Rh<sub>3</sub>Te<sub>4</sub> (rhodium telluride) [C2/m, #12], (001) face, thickness t = 11.8 Å; PBEsol; surface energy σ 1.18 J m-2